Computed values

alpha-quartz GeO2 (P3121), Si on Ge's site, charge 0, C2 symmetry, local vibrational mode: the 6th highest of 10, in a phonon gap / r²SCAN (remark: its lab check passed, but had no case like this) / isotope shift of the harmonic wavenumber (³⁰Si in place of ²⁸Si at the defect's Si): -7.7 cm-1
(0001)-oriented α-Al2O3 with a hydroxylated surface (15.3 bridging OH sites/nm²), band of the O-H stretch of hydrogen-bonded OH bonded to two Al (one mode per cell) at the reacting site after the step O-H* + O-Hf(OH)3* → (O)2Hf(OH)2* + H2O (earlier: HfCl4 binds at O-H and loses Cl as HCl, then H2O replaces the grafted group's Cl with OH, releasing HCl (three times)), slab model with a cell area of 1.4 nm² / rev-vdW-DF2 (remark: not checked against measurements; the product may have lower forms) / infrared intensity (per cell, field normal to the surface): 0.0 km/mol
reaction Hf(N(CH3)2)3(NH3)* → Hf(N(CH3)2)2(NH3)* + N(CH3)2* on Hf/N-terminated HfN(100) / RPBE//rev-vdW-DF2 (remark: this method puts whole depositions too far uphill) / reaction energy (each species adsorbed separately): -0.86 eV
pristine 4H-SiC(11-20) slab after HF adsorption at 11.2 per nm², in-plane supercell area: 1.07 nm2 / rev-vdW-DF2//r²SCAN+rVV10 (remark: a rebuilt layer, which a real surface needn't reach; r2SCAN+rVV10 missed its lab check on level shifts) / shift of the vacuum level from the unmodified surface (against the potential deep in the slab): 0.81 eV